1. Si<sub>4</sub>Ge<sub>3</sub>C in Pm: LDA (remark: doubtful: it includes the strain energy of another functional's geometry) SiGe–SiC mixing energy (Ama2 endmembers as reference) 92.48 meV/atom